First-principles data

At the r2SCAN level, the Mg-Ag-In-Hg compound Mg4Ag6InHg (P21/m) (2 + 2 superlattice) shows an average distance d_avg from In to the 8 nearest atoms of 2.901 Å and an average distance d_avg from Hg to the 8 nearest atoms of 2.917 Å.